First-principles data

* Ti2Co3Al (#166): r2SCAN (remark: without LO-TO splitting) highest Γ-point phonon frequency 516 1/cm
* HfTi2C2N (#156): r2SCAN formation energy from the elements -1.37 eV per atom
* HfTiAl4 (#216): HSE06 Poisson's ratio from the Hill-averaged bulk and shear moduli 0.176, polycrystalline longitudinal sound velocity 6.794 km/s, v_t (polycrystal) 4.259 km/s, Θ_D (elastic) 548.2 K
* TiNiSi4 (#12): LDA electronic DOS in a window of about ±0.4 eV centered on the Fermi energy 0.357 states/eV per atom
* CaRhAl (#189): HISS cell volume per atom 18.9 A^3/atom
* SrScAgTe3 (Cmcm): MACE-MPA-0+D3(BJ) (machine-learned potential) cell volume per atom 27.7 A^3/atom
* Zn2CdHgS3Se (#6), (001) in-plane biaxial strain of +1.2%: Stillinger-Weber (force field) (remark: without LO-TO splitting) highest Γ-point phonon frequency 431 1/cm
* Ti6IrSb (#200): optB88-vdW electronic DOS in a window of about ±0.4 eV centered on the Fermi energy 1.293 states/eV per atom, VRH shear modulus G 33.98 GPa, VRH Young's modulus 94.37 GPa, maximum phonon frequency at Γ (simulation cell) 301.9 1/cm, Poisson's ratio from the Hill-averaged bulk and shear moduli 0.389, polycrystalline longitudinal sound velocity 4.995 km/s
* Mg4VO5 (#87): r2SCAN (remark: not the ground state) length of lattice vector a 6.682 Å, cell length c 4.245 Å, calculated density 3.998 g/cm^3, mean nearest-neighbour distance 2.088 Å
* La2PtNiB2N2 (P-4m2): LDA cell volume per atom 13.1 A^3/atom
* VZn3 (#221): r²SCAN+D3(BJ)-ATM computed bandgap energy 0.00 eV
* WTa3 (#65): PET-MAD-S 1.6 (machine-learned potential) cell volume per atom 17.5 A^3/atom
* SnSi5C6 (P3m1), -2.4% biaxial strain in the (0001) plane: PET-OMat-S+D3(BJ) (machine-learned potential) cell volume per atom 10.7 A^3/atom
* InGa5NPSb4 (#25): r2SCAN electronic DOS in a window of about ±0.4 eV centered on the Fermi energy 0.052 states/eV per atom, maximum phonon frequency at Γ (simulation cell) 578.4 1/cm
* GaAlPSb (#25), (010) in-plane biaxial strain of +1%: PET-MAD-S 1.6 (machine-learned potential) energy relative to the unstrained structure 1.830 meV atom⁻¹, mean in-plane stress (negative in compression) 1.213 GPa
* Cd4MgZnSe5Te (Cm): LMBJ computed minimum direct band gap 2.062 eV